Task: estimate the DSH result for Rb2B2Se7 in P-1, #2.
Answer: calculated maximum gap around the Fermi energy 3.716 eV and calculated HOMO-LUMO energy gap ΔEHL 3.716 eV

Q: What does DFT-PBEsol give for the F_i× defect in cubic zirconium(IV) nitride (28-atom cell)?
A: The calculated maximum gap around the Fermi energy is 0.652 eV and the calculated HOMO-LUMO energy gap ΔEHL is 0.000 eV.
In the lab, undoped Zr3N4 (cubic (c-Zr3N4), I-43d) shows a band gap of 1.6 eV.